Simulation summary

r²SCAN gives Al2Ga2GeO8 (C2/m, monoclinic) a calculated electronic band gap of 3.94 eV.
r²SCAN predicts that Cu5Si2 (Cmcm, orthorhombic) has a ratio of absorption cross-section to particle volume for a small sphere suspended in water at wavelengths of 400 to 700 nm of 24 μm²/μm³ and a ratio of absorption cross-section to particle volume for a small sphere suspended in water at wavelengths of 700 to 1350 nm of 1.3 μm²/μm³.
r²SCAN+rVV10 predicts that Bi2Mg (C2/m, monoclinic) has a calculated density of 8.55 g/cm³.
r²SCAN predicts that SrNiSn (P4/nmm) has a mean net atomic charge of Sr from Bader analysis of 1.31 e, a mean net atomic charge of Ni from Bader analysis of -0.51 e and a mean net atomic charge of Sn from Bader analysis of -0.80 e.
r²SCAN+rVV10 gives Ba4GeBr4 (C2/m, monoclinic) a conduction-band effective mass of 0.57 m₀.
r²SCAN+U gives NiLi2Na2F6 (P-31m, trigonal) an ab-plane hole mass of 49 m₀ and a mh* (∥ c) of 48 m₀.
r²SCAN predicts that BaMn2N3 (Cmcm) has a shear modulus μ of 19.5 GPa, a modulus of elasticity of 52.4 GPa, a ν of 0.35, a calculated density of 5.15 g/cm³, a K of 55.4 GPa and a universal anisotropic index of 6.6.
r²SCAN+rVV10 predicts that Ca3TeSe2 (Immm, orthorhombic) has an elastic constant C11 of 92.2 GPa, an elastic constant C12 of 17.4 GPa, an elastic constant C13 of 38.0 GPa, an elastic constant C22 of 110 GPa, an elastic constant C23 of 17.2 GPa and an elastic constant C33 of 91.8 GPa.
r²SCAN+rVV10 gives Ba2GeSbTe5 (Cmc21) an ωp of 1.67 eV, an rms band velocity at the Fermi level of 7.00 ×10⁵ m/s, a figure of merit ρ0λ of 126 ×10⁻¹⁶ Ω m², an ωp,min of 0.23 eV, an ωp,max of 2.85 eV and a product of bulk resistivity and mean free path (ρ0λ) along the optimal axis of 43.5 ×10⁻¹⁶ Ω m².
r²SCAN gives Ag4Zr (Pnma, orthorhombic) a per-atom electron population of the occupied Zr(4d) states of 3.2, an occupied Zr 4d band centre relative to EF of -2.22 eV, a per-atom electron population of the occupied Ag(4d) states of 9.8 and an occupied Ag 4d band centre relative to EF of -5.19 eV.
r²SCAN gives Ag2AcO4 (C2/c, monoclinic) a ΔHf of -1.49 eV per atom.
r²SCAN+rVV10 predicts that Rb3SbS4 (Pnma, orthorhombic) has a shear modulus μ of 9.4 GPa, a modulus of elasticity of 24.0 GPa, a ν of 0.28, a calculated density of 3.28 g/cm³, a K of 18.2 GPa and a universal anisotropic index of 0.24.